At the PBEsol ΔSCF on r²SCAN geometries level, hafnium at the tin position in tetragonal rutile SnO₂ (charge 0, atom: Sn with 6 O at 2.05 to 2.07 Å, 3.7 Å from the defect) (remark: such values missed their lab check, which had only other elements) shows an E_B(Sn 3d) − E_B(Sn 3d, perfect crystal) of -0.01 eV.
At the r²SCAN ΔSCF level, Sn on Hf's site next to interstitial F in monoclinic HfO2 (space group P21/c) (charge -3, atom: Sn with 7 O at 2.23 to 2.63 Å and 1 F at 2.52 Å, part of the defect) (remark: such values missed their lab check, which had only other elements) shows a Sn 3d core-level shift with respect to Sn_Hf in the 0 charge state of -2.29 eV, a Sn 3d initial-state CLS vs. Sn_Hf (q = 0) of -2.16 eV and a final-state component of the Sn 3d CLS (vs. Sn_Hf with q = 0) of -0.13 eV.